- Ca5As8 (space group C2/m): r2SCAN mean distance from As to its nearest neighbour 2.386 Å
- HgBa2AsSb (space group P2_1/m, no. 11): r2SCAN mean distance from As to its nearest neighbour 2.571 Å